DFT results

Zn at the [1-10] Σ19 (116) symmetric tilt grain boundary in bcc Mo, most stable interstitial site, one solute atom per 0.61 nm²; r²SCAN (remark: this method missed its lab check); segregation energy relative to a substitutional site in bulk Mo (negative = favorable segregation): -0.21 eV